Formula & Space group & Case & Method & Ionization potential [eV] \\
\hline
rhombohedral Ba$_{2}$Pb(AsO$_{4}$)$_{2}$(10$\bar{1}$1) & R$\bar{3}$m & - & r2SCAN & 5.2 \\
orthorhombic Ag$_{4}$As$_{2}$O$_{5}$(101) & Pnna & - & r2SCAN & 5.8 \\
alpha-Sr$_{2}$Cu(BO$_{3}$)$_{2}$(20$\bar{1}$) & - & - & r2SCAN+U & 4.6 \\
KBaBiWO6 & F-43m & (210) surface & r2SCAN & 4.5 \\
monoclinic lithium zinc germanate (Li$_{2}$ZnGeO$_{4}$) & Pc & (010) face & r2SCAN+rVV10 & 6.5 \\
rhombohedral CsYSe$_{2}$(10$\bar{1}$4) & R$\bar{3}$m & - & r2SCAN+rVV10 & 4.5 \\
tetragonal Ag$_{2}$MgSiO$_{4}$(100) & I$\bar{4}$ & - & r2SCAN & 6.2 \\
cubic BaSrMgWO$_{6}$(110) & F$\bar{4}$3m & - & PBEsol & 5.7 \\
trigonal Sr$_{3}$Pb$_{2}$Bi$_{2}$Te$_{2}$S$_{6}$(0001) & P$\bar{3}$m1 & - & r2SCAN+rVV10 & 5.8 \\
Ba6Al2O8(O2) & I4/m & (101) surface & r2SCAN+rVV10 & 4.0 \\
chalcopyrite BeSiAs$_{2}$(110) & - & - & r2SCAN & 5.5 \\
HfZr2N4 & Pnma & (001) surface & r2SCAN & 5.3 \\
SrZnO2 & Pnma & (101) surface & r2SCAN+rVV10 & 4.3 \\
half-Heusler LiMgP(110) & - & - & r2SCAN & 4.8 \\
rhombohedral PbNi(BO$_{3}$)$_{2}$(10$\bar{1}$4) & R$\bar{3}$ & - & r2SCAN & 6.7 \\
melilite-type strontium zinc silicate(101) & - & - & r2SCAN & 5.6 \\
monoclinic Mg$_{4}$ZnO$_{5}$(31$\bar{2}$) & C2/m & - & r2SCAN & 5.2 \\
cubic Ga$_{4}$SiS$_{4}$(111) & Pa$\bar{3}$ & - & r2SCAN & 6.0 \\
CuCdAlTe3 & I-42d & (110) surface & r2SCAN & 5.1 \\
rhombohedral Bi$_{2}$CdTe$_{4}$(0001) & R$\bar{3}$m & - & r2SCAN+rVV10 & 5.5 \\
2H-AuAlO$_{2}$(10$\bar{1}$0) & P6$_{3}$/mmc & - & r2SCAN+U+rVV10 & 4.8 \\
monoclinic Ca$_{5}$MnO$_{6}$(131) & C2/m & - & r2SCAN & 3.0 \\
La2Sn2O7 & Fd-3m & (110) surface & r2SCAN & 4.8 \\
chalcopyrite magnesium silicon arsenide(110) & I$\bar{4}$2d & - & r2SCAN & 5.5 \\
monoclinic Cs$_{4}$Fe$_{2}$O$_{5}$(11$\bar{1}$) & C2/c & - & r2SCAN & 2.3 \\
α-quartz germanium dioxide(0001) & - & - & r2SCAN & 8.7 \\
ZrSe5 & Cmcm & (010) surface & rev-vdW-DF2 & 5.4 \\
monoclinic manganese metasilicate (MnSiO$_{3}$) & C2/c & (110) face & r2SCAN+U & 6.1 \\
monoclinic BaAuO$_{2}$(110) & C2/m & - & r2SCAN & 2.7 \\
tetragonal La$_{2}$Be$_{2}$GeO$_{7}$(201) & P$\bar{4}$2$_{1}$m & - & r2SCAN & 5.8 \\
orthorhombic sodium germanate (Na$_{2}$GeO$_{3}$) & Cmc2$_{1}$ & (100) face & r2SCAN & 5.1 \\
orthorhombic Cs$_{2}$HfO$_{3}$(110) & Cmcm & - & r2SCAN & 3.2 \\